First-principles data

## MnHfF6 in Fm-3m, spins up-up-down-down
LDA+U results
largest local magnetic moment (spin contribution): 4.678 μ_B
relative total energy (ferromagnetic start = 0): -0.521 meV per Mn atom